First-principles data

| Compound | Symmetry | Theory | Result |
|---|---|---|---|
| Na2YPuO6 | R3 | r2SCAN meta-GGA | sizes of spin moments (with spin-orbit coupling, Pu) 1.08 μB |
| LiAc3Cr2O9 (lithium actinium chromium oxide) | C2 | r²SCAN+U | sizes of spin moments (with spin-orbit coupling, Cr) 1.59 μB |